Simulation summary

4H-carborundum, cadmium incorporated on the silicon sublattice (Cd_Si), lowest-energy configuration for each charge state / DD-r2SCAN (remark: not checked against measurements) / V_rel (q = -1, EF = VBM): 10.9 Å³ / V_rel (q = -1, EF = CBM): 10.4 Å³ / sensitivity of the defect formation energy to biaxial tensile strain in the (001) plane, charge state -1, electron chemical potential at the VBM: -229 meV/% / dE_f/dε for uniaxial stress ∥ [100] (ε > 0 in tension, q = -1, EF = E_VBM, min. over orientations): -129 meV/% / maximum strain derivative of the defect formation energy over orientations, uniaxial tension along [100], charge state -1, Fermi level at the VBM: -73 meV/%